First-principles data

gaseous RuOCl3, name: trichlorooxoruthenium | G0W0@ωB97X-D3(BJ)//ωB97X-D3(BJ) (remark: not checked against measurements) | binding energy of the occupied level numbered 1 from the HOMO, degenerate sets counted once 10.2 eV | binding energy of the occupied level numbered 2 from the HOMO, degenerate sets counted once 10.4 eV | binding energy of the occupied level numbered 3 from the HOMO, degenerate sets counted once 11.7 eV | binding energy of the occupied level numbered 4 from the HOMO, degenerate sets counted once 12.0 eV | binding energy of the occupied level numbered 5 from the HOMO, degenerate sets counted once 12.3 eV | binding energy of the occupied level numbered 6 from the HOMO, degenerate sets counted once 12.9 eV